DFT results

| formula | space group | system | theory | remark | result |
|---|---|---|---|---|---|
| cubic BAs(110) covered by hexagonal Ti(10-10), lattice match 3 | - | - | r2SCAN+rVV10 with HSE06 band edges | this method failed a lab check: a barrier's change between two metals on one substrate | n-type Schottky barrier height 0.854 eV; p-type Schottky barrier height 0.901 eV |
| fcc Pt(110)/monoclinic Pb2O3(100) junction | - | - | r2SCAN+rVV10 | - | shortest interfacial contact distance 2.04 Å; dipole-induced potential shift at the interface 0.957 eV |
| ferroelectric orthorhombic ZrO2(100) with an orthorhombic YAlO3(100) overlayer, lattice match 3 | - | - | r2SCAN+rVV10 with HSE06 band edges | - | valence-band offset (YAlO3 minus ZrO2) -0.200 eV; conduction-band offset (YAlO3 minus ZrO2) 1.65 eV |
| cubic CuCl(110)/palmierite-type Sr3V2O8(01-12) junction | - | - | r2SCAN+rVV10 | - | ideal work of separation 0.815 J m⁻²; shortest interfacial contact distance 1.82 Å; dipole-induced potential shift at the interface 1.61 eV |
| orthorhombic Zn2SnO4(101) [spinel (111)] with an orthorhombic MgB7(001) overlayer | - | - | r2SCAN+rVV10 with HSE06 band edges | - | valence-band offset (MgB7 minus Zn2SnO4) 1.80 eV; conduction-band offset (MgB7 minus Zn2SnO4) 1.13 eV |
| Ir2GaAl | P4/mmm | (001) surface | DFT (PBEsol) | - | E_surf 1.7 J m⁻² |
| marcasite-type NiSb2(110)/cubic BAs(110) junction | - | - | r2SCAN+rVV10 | this method failed a lab check: work of separation | ideal work of separation 1.24 J m⁻² |
| Fm-3m RbCl(100) on Pa-3 MgSe2(100) | - | - | r2SCAN+rVV10 with HSE06 band edges | - | valence-band offset (RbCl minus MgSe2) -2.10 eV; conduction-band offset (RbCl minus MgSe2) 1.53 eV |